DFT results

arsenic dangling bond with three Ga neighbours plus an added F atom, near the interface of a HfO2 on GaAs(110) stack, 1.1 Å into GaAs from interface 2, the lower-side (110) GaAs–HfO2 interface
functional: HSE06 hybrid DFT
remark: one site in one model; shallow levels aren't counted; a lower structure may be missing; the passivant doesn't stay bonded at the defect; the defect moves or rebonds away from this site; its depth differs with its charge
charge state with minimum formation energy at the GaAs VBM: -1 e
most stable defect charge when the Fermi energy is at the bottom of the GaAs conduction band: -2 e